compound, space group, case, theory, remark, result
Ge5Si11, "Pm, No. 6", "ε_biax = +1% in the (001) plane, all other strains zero", PBEsol, -, hole conductivity effective mass (directional harmonic mean) 0.162 m_0; strain energy Es 2.818 meV atom⁻¹; mean in-plane normal stress in the tension-positive convention 2.118 GPa
In2Ge2O5, "P-3m1, No. 164", -, rVV10, doubtful, hole conductivity effective mass (directional harmonic mean) 1.187 m_0
AlBP2, "P3m1, No. 156", -, SCAN, -, hole conductivity effective mass (directional harmonic mean) 0.434 m_0
α-quartz SiO2, P3221, +3.6% biaxial strain in the (0001) plane, PBE, doubtful, hole conductivity effective mass (directional harmonic mean) 2.907 m_0
InAlN2, "P3m1, No. 156", -, revPBE, -, hole conductivity effective mass (directional harmonic mean) 0.400 m_0
SrCa2F6, "P-3m1, No. 164", -, revPBE+D3(BJ), -, hole conductivity effective mass (directional harmonic mean) 2.622 m_0
fluorite CdF2, -, at 4 GPa, PBE, -, hole conductivity effective mass (directional harmonic mean) 2.763 m_0
BaSrZr2O6, Cmcm, -1.6% biaxial strain in the (001) plane, r2SCAN, doubtful, hole conductivity effective mass (directional harmonic mean) 1.988 m_0